DFT results

MACE-MPA-0 (machine-learned potential) run on AlIn3Ga4O12 [P-3m1] (remark: doubtful: the cell and its end members may not have kept one structure) finished: mixing enthalpy with respect to P63/mmc InGaO₃ and P63/mmc AlGaO₃ = 24.52 meV per atom